DFT results

We ran r2SCAN on a (001)-oriented AgAl surface (Pmmn, orthorhombic) (slab thickness = 18.9 Å) (remark: doubtful) and found that its density of states within about 0.2 eV of the Fermi energy is 0.341 states/eV per atom.
When a (100)-oriented slab of SrCo2Ga2 (with a thickness of about 10 Å) is calculated with PBEsol, the density of states within about 0.2 eV of the Fermi energy is 0.746 states/eV per atom, the degree of spin polarisation around E_F is -27.87 % and the largest on-site spin moment is 1.115 Bohr magnetons.
When a (110)-oriented W4Mo5 surface (I4/mmm, tetragonal) (slab thickness = 20.0 Å) is calculated with SOGGA (remark: doubtful), the density of states within about 0.2 eV of the Fermi energy is 0.620 states/eV per atom.
When the (001) surface of Nb5Ru6Pd (Immm) (6.4 Å film) is calculated with r2SCAN, the density of states within about 0.2 eV of the Fermi energy is 0.988 states/eV per atom.
When a (10-10)-oriented AuZn5 surface (P-62m, hexagonal) (slab thickness = 16.5 Å) is calculated with r2SCAN+SOC, the density of states within about 0.2 eV of the Fermi energy is 0.188 states/eV per atom.
We ran HSE06 on the (100) surface of HfAg3 (P4/nmm) (6.4 Å film) and found that its density of states within about 0.2 eV of the Fermi energy is 0.512 states/eV per atom.
When the (11-20) surface of Ta2NbCN2 (P3m1) (5.9 Å film) is calculated with optB88-vdW, the density of states within about 0.2 eV of the Fermi energy is 0.553 states/eV per atom.
We ran LDA on a (10-10)-oriented Mg3Y3PtSi2 surface (P-62m, hexagonal) (slab thickness = 18.6 Å) and found that its density of states within about 0.2 eV of the Fermi energy is 0.451 states/eV per atom.
When a (110)-oriented TiPtCuAl surface (F-43m, cubic) (slab thickness = 4.3 Å) is calculated with mTASK, the density of states within about 0.2 eV of the Fermi energy is 0.539 states/eV per atom.
When a (110)-oriented BaPtIn2 surface (Cmcm, orthorhombic) (slab thickness = 8.4 Å) is calculated with r2SCAN, the density of states within about 0.2 eV of the Fermi energy is 0.525 states/eV per atom.
When NiCu (I41/amd) is calculated with r2SCAN, the density of states within about 0.2 eV of the Fermi energy is 1.323 states/eV per atom and the ⟨v_F⟩ is 1.675 10⁵ m/s.
We ran HSE06 on a (10-10)-oriented Sc2Co3Al surface (P63/mmc, hexagonal) (slab thickness = 8.7 Å) (remark: doubtful) and found that its density of states within about 0.2 eV of the Fermi energy is 0.403 states/eV per atom and its degree of spin polarisation around E_F is 5.25 %.
We ran HISS on Co2Ag (P-3m1) and found that its density of states within about 0.2 eV of the Fermi energy is 0.177 states/eV per atom, its degree of spin polarisation around E_F is 8.38 % and its largest on-site spin moment is 2.269 Bohr magnetons.
When a (110)-oriented BaSr4Ca8 surface (C2/m, monoclinic) (slab thickness = 15.5 Å) is calculated with HSE06, the density of states within about 0.2 eV of the Fermi energy is 1.011 states/eV per atom.
When a (100)-oriented Ta8Pd surface (I4/mmm, tetragonal) (slab thickness = 19.3 Å) is calculated with LDA, the density of states within about 0.2 eV of the Fermi energy is 0.941 states/eV per atom.
We ran r2SCAN+rVV10+SOC on hafnium lead carbide MAX phase and found that its density of states within about 0.2 eV of the Fermi energy is 0.357 states/eV per atom.
When a (001)-oriented Ta2RuPt surface (C2/m, monoclinic) (slab thickness = 9.7 Å) is calculated with PBEsol, the density of states within about 0.2 eV of the Fermi energy is 0.785 states/eV per atom.
When a (001)-oriented Mg8Bi surface (I4/mmm, tetragonal) (slab thickness = 8.9 Å) is calculated with r2SCAN+D3(BJ) (remark: doubtful), the density of states within about 0.2 eV of the Fermi energy is 0.492 states/eV per atom.
We ran LDA on a (11-20) film of Ti6GaN (about 12 Å thick (on the ordered crystal's own axes), with Hf for the outermost Ti) and found that its density of states within about 0.2 eV of the Fermi energy is 1.219 states/eV per atom.
We ran WC on a (0001)-oriented Pt3In surface (P63/mmc, hexagonal) (slab thickness = 11.5 Å) and found that its density of states within about 0.2 eV of the Fermi energy is 0.927 states/eV per atom.
We ran LDA on a (11-20)-oriented ScAu2AgGa2 surface (P-3m1, trigonal) (slab thickness = 6.7 Å) and found that its density of states within about 0.2 eV of the Fermi energy is 0.551 states/eV per atom.
We ran r2SCAN on a (110)-oriented Ag6ZnSn2 surface (Immm, orthorhombic) (slab thickness = 8.5 Å) (remark: doubtful) and found that its density of states within about 0.2 eV of the Fermi energy is 0.328 states/eV per atom.
When a (100)-oriented Y2ScGe2 surface (P4/mbm, tetragonal) (slab thickness = 3.6 Å) is calculated with HISS, the density of states within about 0.2 eV of the Fermi energy is 0.995 states/eV per atom.
When a (001)-oriented MnCoPt2Ni2 surface (P2/m, monoclinic) (slab thickness = 12.7 Å) is calculated with r2SCAN, the density of states within about 0.2 eV of the Fermi energy is 0.590 states/eV per atom, the degree of spin polarisation around E_F is -40.85 % and the largest on-site spin moment is 3.813 Bohr magnetons.